Calculations on the In_{Si} defect in MgNi2Si2 (I4/mmm, no. 139) (1-in-10 replacement) with HSEsol yield a density of states N(E) averaged over approximately EF ± 0.4 eV of 0.374 states/eV per atom.
Calculations on Ca3CrN3 (Cmcm, no. 63) with MS-B86bl yield a density of states N(E) averaged over approximately EF ± 0.4 eV of 0.146 states/eV per atom, a spin polarization around the Fermi energy of 63.26 % and a maximum local spin moment of 0.853 μB.
Calculations on the neutral Ir_{Ca} defect in Sr2Ca6IrPd (Fm-3m, no. 225) (40 atoms per supercell) with r2SCAN yield a density of states N(E) averaged over approximately EF ± 0.4 eV of 0.689 states/eV per atom.
Calculations on the neutral B_{i} defect in Ag4Al3 (P1, no. 1) (28 atoms per supercell) with r²SCAN+SOC yield a density of states N(E) averaged over approximately EF ± 0.4 eV of 0.271 states/eV per atom.